Calculated properties

r²SCAN gives tetragonal F2 Zn1 (space group #137) an average atomic basin volume of zinc from Bader analysis of 8.9 Å³ and an average atomic basin volume of fluorine from Bader analysis of 12.2 Å³. r²SCAN gives tetragonal C2 Mn1 Ni1 Y1 (space group #119) an average atomic basin volume of yttrium from Bader analysis of 14.2 Å³, an average atomic basin volume of manganese from Bader analysis of 9.0 Å³, an average atomic basin volume of nickel from Bader analysis of 9.6 Å³ and an average atomic basin volume of carbon from Bader analysis of 12.0 Å³. r2SCAN+rVV10 predicts that monoclinic Cl6 Li1 Mg2 Tl1 (space group #15) has an average atomic basin volume of lithium from Bader analysis of 3.6 Å³, an average atomic basin volume of thallium from Bader analysis of 30.8 Å³, an average atomic basin volume of magnesium from Bader analysis of 6.2 Å³ and an average atomic basin volume of chlorine from Bader analysis of 36.9 Å³. r²SCAN gives Ti6ZnSb (space group P-6m2) an average atomic basin volume of titanium from Bader analysis of 14.4 Å³, an average atomic basin volume of zinc from Bader analysis of 20.4 Å³ and an average atomic basin volume of antimony from Bader analysis of 28.4 Å³.